Computed values

When triclinic C28H34N4O2 [P-1, No. 2] is calculated with r²SCAN+rVV10, the modulus of rigidity is 5.8 GPa, the E is 15.6 GPa, the transverse contraction ratio is 0.34, the mass density is 1.36 g/cc, the modulus of hydrostatic compression is 13.8 GPa and the elastic anisotropy (universal index) is 8.9. When trigonal AcIF2 [P-3m1, No. 164] is calculated with r²SCAN + SOC, the valence-band spin splitting is 0.00 meV, the spin-splitting coefficient α_VB is 0.00 eV Å, the CB spin splitting is 0.00 meV and the spin-splitting coefficient α_CB is 0.00 eV Å. When Sm3Ir2Si2 [Cmcm] is calculated with DFT-r2SCAN, the Sm 5d contribution to N(E_F) in states per eV per Sm atom is 0.54, the Ir 5d contribution to N(E_F) in states per eV per Ir atom is 0.26 and the Si 3p contribution to N(E_F) in states per eV per Si atom is 0.21. We ran DFT-r2SCAN on trigonal Ti4Al2CO [P-3m1, No. 164] and found that its density of states at the Fermi level is 0.41 per eV per atom. When monoclinic BaAg2SiSe2S2 [C2, No. 5] is calculated with r²SCAN+rVV10, the elastic stiffness constant C11 is 89.2 GPa, the elastic stiffness constant C12 is 29.6 GPa, the elastic stiffness constant C13 is 36.6 GPa, the elastic stiffness constant C22 is 57.1 GPa, the elastic stiffness constant C23 is 32.6 GPa and the elastic stiffness constant C33 is 88.7 GPa. When TiVMn [Imma] is calculated with DFT-r2SCAN, the average volume per atom is 14.4 Å³/atom. When orthorhombic Cs2TlMgCl5 [Immm, No. 71] is calculated with r²SCAN+rVV10, the enthalpy of formation is -2.03 eV per atom. When rhombohedral CaGe(SO4)3 [R3c, No. 161] is calculated with DFT-r2SCAN, the in-plane electron effective mass m*_ab is 0.48 m_e and the conduction-band effective mass along c is 0.41 m_e. We ran DFT-r2SCAN on tetragonal FePt6Sn [P4/mmm, No. 123] and found that its main component V_zz of the EFG tensor at Fe is -0.60 ×10²¹ V/m², its asymmetry parameter η of the Fe EFG tensor is 0.16, its main component V_zz of the EFG tensor at Sn is 2.69 ×10²¹ V/m² and its asymmetry parameter η of the Sn EFG tensor is 0.09. When triclinic C12H8CuIN4 [P-1, No. 2] is calculated with r²SCAN+rVV10, the theoretical band gap E_g is 1.28 eV. We ran r²SCAN+U+rVV10 on trigonal Rb6V3Br14 [P3, No. 143] and found that its Curie temperature is 2.4 K, its T_ord (mean field) is 3.1 K, its asymptotic Curie temperature is 2.5 K, its magnon bandwidth is 1.6 meV, its spin-wave stiffness is 5.7 meV Å² and its exchange stiffness constant is 0.02 pJ/m. When monoclinic Ga2Te2S [Cc, No. 9] is calculated with r²SCAN+rVV10, the conduction-band effective mass is 0.46 m_e. When Sc4Co3Cu [P4/mmm] is calculated with DFT-r2SCAN, the average volume per atom is 15.9 Å³/atom. When orthorhombic V11Ru [Immm, No. 71] is calculated with DFT-r2SCAN, the average imaginary part of the interband relative permittivity (800–2500 nm) is 26. When alpha-Mg2C3 is calculated with DFT-r2SCAN, the first-order pressure coefficient of the electronic gap is -8.1 meV/GPa, the theoretical bandgap volume deformation potential α_V is 0.76 eV, the theoretical V(∂E_g^dir/∂V) is -0.07 eV and the modulus of hydrostatic compression is 94.4 GPa. Measurements on Mg2C3 (β, monoclinic, C2/m) find a bulk modulus of 103 GPa. When tetragonal LaNi4P3 [P4/mmm, No. 123] is calculated with DFT-r2SCAN, the Drude plasma energy ħΩ_p is 4.33 eV, the r.m.s. Fermi speed is 3.67 ×10⁵ m/s, the ρ_0λ product is 10.2 ×10⁻¹⁶ Ω m², the smallest intraband plasma frequency is 3.39 eV, the highest plasma frequency ω_p in any direction is 4.73 eV and the figure of merit ρλ along the optimal transport axis is 8.64 ×10⁻¹⁶ Ω m².